Simulation summary

cubic TiSrO3 in Pm-3m, No. 221, Mn_Sr
functional: r²SCAN
r_min(Mn–O), charge state q = +2: 1.80 Å
displacement of Mn from the lattice site in charge state +2: 1.13 Å
r_min(Mn–O), charge state q = +1: 1.96 Å
displacement of Mn from the lattice site in charge state +1: 0.94 Å
r_min(Mn–O), charge state q = 0: 2.21 Å
displacement of Mn from the lattice site in charge state 0: 0.71 Å

clean Al(111), C atom (in CH3; bonded to 3 H, and to Al of the surface) of the adsorbed product of the step AlMe2(OiPr) → AlMe(OiPr)* + Me*, coverage 0.91 × 10¹⁴ cm⁻²
functional: RPBE ΔSCF on r²SCAN+rVV10 geometries
remark: not checked against measurements; the product may have lower forms
C 1s core-level shift vs. C bonded to 3 H and Al in gaseous AlMe2(OiPr) (adsorbate-free surface work function added): -2.38 eV

reaction W(C6H6)2* → W(cyclo[CCHCHCHCHCH])(C6H6)* + H* on W(110)
functional: harmonic transition-state theory on optB88-vdW//rev-vdW-DF2
remark: the same calculation in rev-vdW-DF2 missed its lab check on barriers; an adsorbate's ring lies on the surface, and has nearly left its metal
lg(k_rev/s⁻¹) at 300 °C, site-normalised, unit coverages: -31.4

Mo(110)-(2×1)-O, 0.5 ML O in threefold hollow sites, one impact of a neutral 35 eV Ar atom, normal incidence, aimed at a point 0.1 Å from the middle of the widest gap between the top atoms, trajectory passing 1.57 Å from a Mo atom 0.1 Å below the top and 1.60 Å from a Mo atom 0.1 Å below the top, slab at 0 K, depth measured down from the host's highest atom, negative above it
functional: r²SCAN molecular dynamics
remark: one trajectory, not a mean
distance from the projectile to the nearest atom at 1 fs: 3.78 Å
distance from the projectile to the nearest atom at 6 fs: 3.35 Å
distance from the projectile to the nearest atom at 11 fs: 2.99 Å
distance from the projectile to the nearest atom at 16 fs: 2.52 Å
distance from the projectile to the nearest atom at 21.1 fs: 2.07 Å
distance from the projectile to the nearest atom at 27.8 fs: 1.76 Å

diamond (C), Se_C, charge +1, spin 1/2, about Cs symmetry, nucleus: C with 4 C at 1.52 to 1.56 Å, 2.46 Å from the atom with the most spin
functional: HSE06
¹³C isotropic hyperfine parameter a_iso: 41.7 MHz
¹³C anisotropic hyperfine parameter b (A∥ = a + 2b): 0.79 MHz
integrated spin magnetization in the atom's Voronoi volume: 0.024 electrons
s-projected spin magnetization within the atom's PAW sphere: 0.005 electrons
local p-channel spin population (PAW-sphere projection): -0.001 electrons

BP:Be (F-43m, N_Be = 6.7×10²⁰ cm⁻³, 1.56% of B sites), neutral dopants arranged periodically, fixed undoped r2SCAN cell, without spin-orbit interaction
functional: LAK on r²SCAN geometries
remark: the same calculation in HSE06 missed its lab check
hole optical mass from rigid-band filling of the pure host to the same carrier concentration: 0.398 mₑ
unscreened plasma frequency ħω_p (rigid-band model of the undoped host, same hole density): 1.52 eV

an O vacancy near the interface of amorphous HfO2 on amorphous Al2O3, 0.1 Å into the amorphous Al2O3 from interface 1, at a site bonded to 1 Al + 2 Hf
functional: HSE06
remark: one site in one model
net magnetic moment (spin only) in charge state 0: 0.00 μB
nearest Hf–Hf spacing across the vacancy for q = 0: 3.10 Å

the gas-phase protolysis SiF2(NH2)2 + NH3 → SiF(NH2)3 + HF
functional: PBE0-D3(BJ)//ωB97X-D3(BJ)
remark: the same calculation in ωB97M-V missed its lab check on activation energies; the saddle lies below the separated products
ΔH‡ (298 K, singlet path, vs. separated reactants): 68.9 kJ/mol

amorphous indium-zinc oxide (5:1 In:Zn), Zn atom (bonded to 4 O; 3.46 Å from the defect) at interstitial H (charge -1; as H on metal; nearest metals In at 1.8 Å, In at 1.9 Å, Zn at 2.2 Å, Zn at 3.5 Å and In at 3.5 Å)
functional: LAK on r²SCAN geometries
remark: such values missed their lab check; a learned potential made the glass; usually not the lowest form at this charge
zinc-67 quadrupolar coupling C_Q: -17.2 MHz

HfSSe/HfSe2 heterobilayer (top/bottom) in AbC/BaC stacking, upper layer Se-Hf-S bottom to top, site letters run upward, cations lowercase and anions uppercase, layers constrained to equal in-plane lattice constants
functional: LDA
remark: not checked against measurements
calculated band gap: 0.16 eV

amorphous InGaZnO4 surface carrying 6.9 × 10¹⁴ OH/cm², band of the bend of OH bonded to Ga and In (the highest in wavenumber of 4 such; one mode per cell) at the reacting site before the step O-H* + O-AlCl2* → (O)2AlCl* + HCl (earlier: AlCl3 monomer binds at O-H and loses Cl as HCl), supercell cross-section 1.2 nm²
functional: rev-vdW-DF2
remark: not checked against measurements; one small patch, and a learned potential made the glass; other bonds also changed, which the equation doesn't show
absolute IR intensity A per cell (E-field perpendicular to the surface): 3.5 km/mol

CH2CH* dissociation to CH2* + CH* on Ni2Al3(10-11)-Al
functional: harmonic transition-state theory on optB88-vdW//rev-vdW-DF2
remark: the same calculation in rev-vdW-DF2 missed its lab check on barriers
log10 of the forward rate constant in s⁻¹ at 200 °C: 2.9
log10 of the forward rate constant in s⁻¹ at 300 °C: 4.8
log10 of the forward rate constant in s⁻¹ at 400 °C: 6.2
lg(k_rev/s⁻¹) at 300 °C, site-normalised, unit coverages: -6.7